At the hybrid DFT (HSE06) level, interstitial-type O defect near the boundary of non-crystalline Al2O3 on non-crystalline InGaZnO4 (2.3 Å deep in the amorphous InGaZnO4 measured from interface #1, number of bonds: 2 to O for charge +2 e, 2 to Ga and 1 to Zn for charge -2 e) (remark: one site in one model) shows a M_tot (spin) for charge state +2 of 0.00 μB, a shortest bond length of the O atom, to O, charge state +2 of 1.415 Å and an IAO atomic charge of O for the defect in charge state +2 of 0.01 e.
At the RPBE on rescaled r2SCAN geometries level, diffusion of interstitial O in cubic Mo3Si (Pm-3n) (remark: not checked against measurements) shows a classical energy barrier to three-dimensional migration (no ZPE) of 0.76 eV and a ZPE-corrected 3D migration barrier (ZPE from r2SCAN) of 0.73 eV.
At the scalar-relativistic r2SCAN level, an isolated pair of neutral As and Au atoms (lowest electronic state found, head-on collision, by centre-of-mass energy) (remark: not checked against measurements) shows a closest-approach distance at 1 eV of 1.824 Å, a closest-approach distance at 3 eV of 1.748 Å, a closest-approach distance at 10 eV of 1.599 Å, a closest-approach distance at 30 eV of 1.403 Å, a closest-approach distance at 100 eV of 1.157 Å and a closest-approach distance at 300 eV of 0.926 Å.
At the r2SCAN+rVV10 level, HNEtMe adsorbed on fluorinated monoclinic HfO2(-111), with 18.3 F per nm² (coverage 0.76 × 10¹⁴ cm⁻², molecular state) (remark: not checked against measurements; the surface is metastable, as it has a lower form; a bond of the surface opens) shows a ΔE_ads (negative means binding) of -1.52 eV.
According to RPBE, off-center O on Si's site in ZrSi2 (Cmcm) (the 4c Si site whose nearest neighbor is Si at 2.60 Å) (remark: not checked against measurements) has an E_f − E_f,min for O sites, Zr-rich limit bounded by zero native defect formation energy of 0.76 eV, an E_f − E_f,min for O sites, Si-rich limit bounded by zero native defect formation energy of 1.71 eV and a relative formation energy of O (most stable site = 0) at chemical potentials midway between the two limits of 0.76 eV.
According to PBEsol on HSE06 geometries, C(i) in diamond cubic Si (Fd-3m) (charge +1, spin 1/2, about C2v symmetry, nucleus: Si with 4 Si at 2.34 to 2.36 Å, 3.29 Å from the atom with the most spin, mean of 4 alike) (remark: another electronic state than HSE06's; the isotropic part lacks core polarization) has a ²⁹Si Fermi contact term of -10.6 MHz and an anisotropic part b of the silicon-29 hyperfine interaction (where A∥ = a + 2b) of -3.22 MHz.
According to DFT (PBEsol), polar orthorhombic ZrO2 (space group 29) with cation-site Ca at 9.38% and compensating O vacancies on 4.69% of the O sublattice (zero stress, one Zr29Ca3O61 SQS supercell, coherent switching, oxygen moving across the cation planes, Pbcm pathway) (remark: not checked against measurements; the polar phase is strongly distorted; includes an atom's hop to another site) has a ferroelectric switching barrier of 172.2 meV per formula unit, an energy difference between the reversed and initial states at fixed dopant positions of 9.5 meV per formula unit and a half of the polarisation reversal 2P_s along the c-axis of 72.0 μC cm⁻².
According to RPBE//rev-vdW-DF2, Mo(NH)I* + H* → Mo(NH)* + HI* on the Mo/N-terminated β-Mo2N(001) surface (remark: this method puts whole depositions too far uphill; the program warned about an electronic state) has a reaction energy for separately adsorbed reactants and products of 2.63 eV.
According to ωB97M-V without VV10//ωB97X-D3(BJ), gaseous PdF2 (name: palladium difluoride) (remark: not checked against measurements; a ground state's spin is unsure) has an isotropic static electronic polarizability of 4.67 Å³.
At the B2GP-PLYP-D3(BJ)//ωB97X-D3(BJ) level, the gas-phase dissociative electron attachment e⁻ + CH2CHO → HCO + CH2⁻ (parent molecule: vinoxy radical) (remark: not checked against measurements) shows a 0 K thermochemical threshold energy of 3.57 eV.
At the r2SCAN+rVV10 level, NEt3 adsorbed on bare Cu(111) (coverage 1.14 per nm², intact) (remark: this method missed its lab check) shows a ΔE_ads (negative means binding) of -1.00 eV.
According to ωB97M-V/SMD//B3LYP-D4, NH3-assisted hydrolysis of the Si–N bond in the silicon nitride cluster model Si(NHSiH3)3-NH2 in aqueous solution (explicit solvation by 3 further H2O, 1 mol dm⁻³ etchant, by an associative mechanism) (remark: this method missed its lab check) has a Gibbs free energy of the reactant complex relative to the separated reactants at 25 °C of 24.0 kJ mol⁻¹, a free energy of TS1 (Si–O formation with H transfer) relative to the isolated reactants at 25 °C of 68.4 kJ mol⁻¹, a G_rel of the 1st intermediate (adduct, T = 25 °C, referenced to separated reactants) of 65.1 kJ mol⁻¹, a G(TS2) − G(separated reactants) for H transfer at 25 °C of 67.1 kJ mol⁻¹, a ΔG(separated reactants → adduct Int2) at 25 °C of 10.1 kJ mol⁻¹ and a ΔG(separated reactants → product complex) at 25 °C of -20.6 kJ mol⁻¹.
According to ωB97M-V//ωB97X-D3(BJ), the gas-phase dissociation AsMe3⁺ → AsMe2⁺ + CH3 (remark: not checked against measurements) has a dissociation energy (T = 0 K) of 2.55 eV.
According to HSE06 on r2SCAN geometries, a PKA on the Si sublattice of SiO2 (α-quartz structure, PKA coordinated by 4 O, 180-atom supercell, T = 0 K, recoil directed toward a bonded neighbor ~3° off that bond axis, 3° from the direction to a bonded atom and 109° from the c axis, impact parameter 0.1 Å to the O atom 1.6 Å ahead, single trajectory at a PKA energy of 29.7 eV) (remark: not checked against measurements) has a total formation energy of the relaxed residual defects of 9.48 eV.
According to DFT (r2SCAN), an In atom (bonded to 5 O at 2.07 to 2.31 Å) in amorphous mixed oxide of indium, gallium and zinc in the atomic proportions 2:2:1 (sample 1, generated by quenching, no defect introduced) (remark: such values missed their lab check, which had only other elements; a learned potential made the glass) has a ¹¹⁵In nuclear quadrupole coupling constant (C_Q) of -224 MHz and an EFG asymmetry parameter η of 0.75.
According to r2SCAN+rVV10, a C atom (bonded to 3 H and C; one of 2 alike) of intact adsorbed acetylacetone (enol) on hydroxylated monoclinic ZrO2(-111), with 4.5 bridging OH per nm² (coverage 0.75 per nm²) (remark: at best metastable, as a reacted form is lower; a bond of the surface opens) has a d_C-H of 1.09 Å, a C–C bond length of 1.52 Å and a height h above the top non-H atom of the adsorbate-free slab of 2.4 Å.